Simulation summary

Within r2SCAN+rVV10, the reaction MoO2Cl2 → MoO2Cl* + Cl* at a full inhibitor layer of butylamine (bound by BuNH2 → C4H10N* + ½ H2; 5.9 per nm²) on bare Mo(110) (1.54 nm² cell) (remark: the inhibitors move aside, over an unknown barrier) is found to have a Bader charge of the reacting Cl atom at the transition state of -0.65 e.